{"formula": "bare Co(0001) versus methylated amorphous SiO2 (a model of SiOCH), with 2.8 Si-CH3 and 1.4 OH per nm²", "case": "initial uptake of bis(ethylcyclopentadienyl)ruthenium after the inhibitor acetylacetone (enol) (100 Pa; a layer with a one-molecule gap in each cell wherever it stays), precursor at 10 Pa", "xc": "transition-state theory on optB88-vdW//r2SCAN+rVV10 (no better than guessing on published processes)", "remark": "r2SCAN+rVV10 missed its lab check on sticking probabilities; first steps on ideal surfaces, not a film's selectivity; one patch of a glass that a learned potential made; the slab may have a lower form; this approach missed its lab check on selectivity; uptake on Co(0001) may be too high; uptake on SiOCH may be too high", "log10 of the uptake rate on Co(0001) over that on SiOCH (250 °C)": 13.7, "log10 of the uptake rate on Co(0001) over that on SiOCH (350 °C)": 10.7}